DFT results

* F-terminated Si(111) (one F per surface Si atom), etch step (*Si)SiF3 + H2O(g) → *SiH + SiF3(OH)(g) (H2O breaking the last Si-Si back bond; once the site has reacted with 2 F2), periodic slab with a lateral area of 1.15 nm²: HSE06-D3(BJ)//r²SCAN+rVV10 (remark: an adsorbed atom starts beneath the surface; its k-points omit Γ, so the gap may be too wide; may include the relief of strain in an etched pit; other bonds change too) calculated gap of the thin slab with its surface states (after the step, with any gaseous product gone) 1.91 eV, highest occupied level of the slab (after the step, with any gaseous product gone, relative to vacuum) -7.26 eV, lowest unoccupied level of the slab (after the step, with any gaseous product gone, relative to vacuum) -5.35 eV